DFT results

According to LDA, a sheet of Ge2Sb2S5 (two layers, turned 180°, S over a deeper S) has an electron affinity of 5.03 eV.